DFT results

| Compound | Space group | System | Functional | Remark | Result |
|---|---|---|---|---|---|
| indium sulfide (In₃S₄) | Fd3̄m, no. 227 | spin-orbit: if heavy | anisotropic Eliashberg theory in r2SCAN | - | anisotropic Eliashberg Tc (r2SCAN, with any spin-orbit correction) 13.0 K |
| TaRe2B | Cmcm | gap: HSE06, wavelength: 365, period: 100, width: 30, height: 150 | Meep, on PBEsol | - | ER of the wire-grid polarizer (WGP) at 365 nm 45.3 dB; wire-grid polarizer transmittance at 365 nm 61 % |
| Ni₂AsO₄F | Cc, no. 9 | temperature: 300 | r2SCAN+U | without scattering by spins | r2SCAN+U Boltzmann-transport lattice thermal conductivity κl along the highest-κ direction at 300 K 4.81 W/(m·K); orientation-averaged κph at 300 K with all elements monoisotopic (Boltzmann transport, r2SCAN with a Hubbard U correction) 4.56 W/(m·K); lattice thermal conductivity along the a axis at 300 K from the Boltzmann transport equation with r2SCAN+U 4.22 W/(m·K); lattice thermal conductivity along the b axis at 300 K (BTE, r2SCAN+U) 4.79 W/(m·K); κph ∥ c (300 K, BTE, r2SCAN with Hubbard U) 4.31 W/(m·K) |
| tin silicide (SnSi) | F4̄3m, no. 216 | carriers: both | a thermal average over PBEsol's bands (fitted to HSE06's, with spin-orbit coupling) | - | n-type conductivity effective mass from HSE06 bands 0.209 m_0; valence-band conductivity effective mass based on HSE06 bands 0.297 m_0 |
| cesium yttrium oxide (CsYO₂) | P6₃/mmc, no. 194 | - | r2SCAN+rVV10 | - | mean atomic volume 18.2 A^3/atom |
| Tl4Si2Te5Se | P21 | temperature: 600, bands: hse06, carriers: electrons, doping: 19 | perturbation theory (r2SCAN) | - | AMSET input high-frequency relative permittivity 11.4 |
| rubidium indium arsenide (Rb₆In₃As₅) | Cmce, no. 64 | - | HSE06 hybrid DFT | - | calculated E_gap 1.11 eV |
| Ag2ZnI4 | Fd-3m | element: Ag | r2SCAN+rVV10 | - | frequency of the softest of the zone-centre optic and cell-doubling modes from r2SCAN with van der Waals interactions 16 cm⁻¹ |
| titanium niobium carbide (TiNb₂C₃) | C2/m, no. 12 | - | isotropic Eliashberg theory in r2SCAN | - | Tc obtained from the isotropic Eliashberg equations with the r²SCAN functional 8.0 K |
| clinometaborite (HBO₂) | - | - | r2SCAN meta-GGA | without LO-TO splitting | highest Γ-point phonon frequency 3330 cm⁻¹ |
| HgMg₂BiNa₇TeO₁₂ | P2, no. 3 | temperature: 300 | Boltzmann equation in the hybrid HSE06 | - | HSE06-BTE ⟨κl⟩ at 300 K 2.08 W/(m·K); smallest eigenvalue of κ_lat (HSE06, phonon BTE, T = 300 K) 1.74 W/(m·K); highest-to-lowest directional ratio of lattice thermal conductivity κl at 300 K obtained by solving the BTE with HSE06 1.40; HSE06-BTE average phonon linewidth normalized by frequency at 300 K 3.34 %; wave-like tunneling fraction of κL at 300 K from the Boltzmann transport equation with HSE06 21.24 % |
| iron beryllium silicide (Fe₃Be₂Si₃) | P4/mmm, no. 123 | - | DFT (PBEsol) | - | mean atomic volume 9.7 A^3/atom |